formula, system, theory, remark, result
Si-Br bond cleavage in Si(SiH3)3-Br (cluster model of halogen-etched Si) by aqueous OH⁻, "microsolvated by 2 additional H2O, c(etchant) = 1 mol/L, direct path without an adduct", r²SCAN-D4/SMD//B3LYP-D4, "this method missed its lab check; no saddle was found, so a constrained structure stands in for it", "Gibbs free energy of the transition state (Si–O formation, Si–Br cleavage) relative to the separated reactants at 25 °C 33.7 kJ/mol"
amorphous SiO2 surface with 4.1 OH groups per nm², "band of the Ru-C stretch of CH bonded to two C and Ru (the higher in wavenumber of 2 such; 2 modes per cell) at the reacting site before the step O-H* + O-Ru(EtCp)* → (O)2Ru* + EtCpH (earlier: Ru(EtCp)(dmpd) binds at O-H and loses dmpd as Hdmpd; dmpd = 2,4-dimethylpentadienyl), in-plane cell area of 1.5 nm²", GGA-PBEsol, "not checked against measurements; one small patch, and a learned potential made the glass; less sure, as it couples to atoms that were held; rough, from few k-points", IR intensity per cell summed over both in-plane directions 24 km/mol
P6₃mc phase of InN with 1.39% of its indium atoms replaced by tin (4.5×10²⁰ cm⁻³), "neutral dopants arranged periodically, fixed undoped r2SCAN cell, without spin-orbit interaction", TASK on r²SCAN geometries, the same calculation in HSE06 missed its lab check, Fermi level position with respect to the valence band edge (EF − Ev) 1.729 eV; doping-induced increase in optical bandgap 1.251 eV; optical (conductivity) effective mass of electrons 0.308 m₀; unscreened plasma frequency 1.41 eV
unsupported 8-cation-layer (001) slab cleaved from ferroelectric o-HfO2 (Pca21), "[001] polar axis, 1×2 in-plane supercell, 1 extra O²⁻ on the positive surface and 1 missing from the negative surface per 52 Å²", r²SCAN+rVV10, not checked against measurements, "tensile surface stress along the 5.01 Å in-plane lattice vector (compression negative) 0.08 N/m; surface stress ⊥ 5.01 Å cell edge (+ tensile, − compressive) 1.77 N/m; magnitude of the shear component of the surface stress along the 5.01 Å axis 0.54 N/m"